MACE-MPA-0 (machine-learned potential) gives ZrRuCoGa (space group P-42m) a bulk modulus B_0 of 184 GPa. optB86b-vdW predicts that Ta₃RhFe₂Al₃ (space group P6̄2m) (remark: doubtful: the average over energy may be far from the value at the Fermi level itself, and can even change the other way) has a near-Fermi-level density of states (DOS, window half-width ≈ 0.2 eV) of 0.640 states/eV per atom. hybrid DFT (HSE06) gives CuCd₂InSe₄ (space group Cm) (remark: doubtful: it includes the strain energy of another functional's geometry) an E_form of -0.65 eV atom⁻¹. DFT-PBEsol predicts that BaBe₂MgB₂O₆F₂ (space group P3̄) has an E_form of -2.99 eV atom⁻¹. PET-OMat-S (machine-learned potential) predicts that ScHfMn4 (space group P4/mmm) has an elastic constant C44 of 60.52 GPa, a Poisson's ratio (Voigt–Reuss–Hill average) of 0.286, a polycrystalline P-wave velocity of 4.947 km/s, a polycrystalline transverse sound velocity of 2.709 km/s and a Debye temperature derived from elastic moduli of 372.1 K. PET-OMat-S (machine-learned potential) predicts that NbRu₅Al₄ (space group P4/mmm) (at 5 GPa) has a cell volume per atom of 13.8 Å³/atom. DFT-PBEsol predicts that Ga5N2P2As (space group Imm2) (-1% uniaxial strain along [010]) has a cell volume per atom of 16.5 Å³/atom. rev-vdW-DF2 predicts that Ru₃PtAl₄ (space group R3̄m) (remark: doubtful: it includes the strain energy of another functional's geometry) has an E_form of -0.81 eV atom⁻¹. DFT (r2SCAN) predicts that Zr₂Ti₂Au (space group Cmmm) has a Debye temperature derived from elastic moduli of 289.8 K. DFT (LDA) gives Co₂FePd (space group P4/nmm) a bulk modulus B_0 of 238 GPa. HSE06+D3(BJ) gives Zr₂PtS₆ (space group C2/m) (at 6 GPa) an effective mass of electrons of 0.65 m_0. DFT (r2SCAN) gives Ni₂CuIn₂ (space group P3̄m1) ((0001) biaxial strain, ε = -1.5%) a length of lattice vector a of 4.087 Å, a c-axis lattice parameter of 5.370 Å, a theoretical density of 8.777 g/cc, an average nearest-neighbor distance ⟨d_NN⟩ of 2.508 Å, a shortest bond length from Cu to its first coordination sphere of 2.473 Å and a first-shell Cu bond distance (max.) of 2.473 Å. DFT (LDA) predicts that C₇H₃ClN₂O₂ (space group P1̄) ((001) biaxial strain, ε = +1.5%) has a calculated band gap of 2.56 eV. LAK predicts that TaV₂Ge₂ (space group P4/mbm) (+1% [100] uniaxial strain) has a calculated band gap of 0.00 eV. SevenNet-l3i5 (machine-learned potential) predicts that Pb₃Cu₂O₅ (space group Immm) has a cell volume per atom of 14.9 Å³/atom. MACE-MPA-0 (machine-learned potential) predicts that Zn₃Hg₃Se₅Te (space group P3m1) has a cell volume per atom of 28.2 Å³/atom.